compound; method; remark; decadic logarithm of the reaction rate constant in cm³ per molecule per second at 100 °C in the high-pressure limit; decadic logarithm of the reaction rate constant in cm³ per molecule per second at 200 °C in the high-pressure limit; decadic logarithm of the reaction rate constant in cm³ per molecule per second at 300 °C in the high-pressure limit; decadic logarithm of the reaction rate constant in cm³ per molecule per second at 400 °C in the high-pressure limit
gas-phase proton-transfer reaction MoCl4 + N2H4 → Mo(NH2NH)Cl3 + HCl; transition-state theory with Eckart tunneling on r2SCAN-D4//ωB97X-D3(BJ); "the same calculation in ωB97M-V missed its lab check on rates; overstated, as the saddle lies below the reactants"; -11.2; -11.8; -12.1; -12.3
gas-phase proton-transfer reaction BBr3 + HCl → BBr2Cl + HBr; transition-state theory with Eckart tunneling on CCSD(T)//ωB97X-D3(BJ); "the same calculation in ωB97M-V missed its lab check on rates; its basis overbinds saddles with such heavy atoms, so the barrier is probably too low"; -25.6; -22.9; -21.1; -19.8